Calculated properties

CHGNet 0.3.0 (machine-learned potential) gives Al1 As2 B1 (#160) (uniaxial strain ∥ [1-100]: -3%, transverse dimensions constant) (remark: without LO-TO splitting) a highest optical phonon frequency at Γ of 490 cm-1.